First-principles data

| Formula | System | Theory | Remark | Result |
|---|---|---|---|---|
| bare W(110) surface | one impact of a neutral 50 eV Ar atom, incident along the normal, on a line that passes 0.87 Å from W at the top and 0.84 Å from W 2.1 Å below the top, slab at 0 K, depths below the host's highest atom, negative above it | r2SCAN molecular dynamics | one trajectory, not a mean | kinetic energy of the projectile (at 24 fs) 16.76 eV; kinetic energy of the projectile (at 30.2 fs) 22.80 eV; kinetic energy of the projectile (at 44.3 fs) 22.32 eV; kinetic energy of the projectile (at 56.2 fs) 25.92 eV; kinetic energy of the projectile (at 62 fs) 26.20 eV; kinetic energy of the projectile (at 73.5 fs) 26.29 eV |
| chlorine-terminated silicon (100) in the 2×1 reconstruction (one Cl at each end of every dimer) | one impact of a neutral 15 eV Ar atom, incident along the normal, aimed at a point 0.1 Å from the middle of the widest gap between the top atoms, on a line that passes 1.90 Å from Si 1.2 Å below the top and 0.15 Å from Si 2.5 Å below the top, slab at 0 K, depths below the host's highest atom, negative above it | r2SCAN molecular dynamics | the total energy wasn't well conserved; one trajectory, not a mean | kinetic energy of the projectile (at 533.4 fs) 1.33 eV |